DFT results

formula, case, theory, remark, activation energy for 3D migration [eV]
zinc-blende GaSb, "interstitial Cl (Clᵢ) diffusion, singly negative", RPA+ on HSE06's orbitals, not checked against measurements, 1.09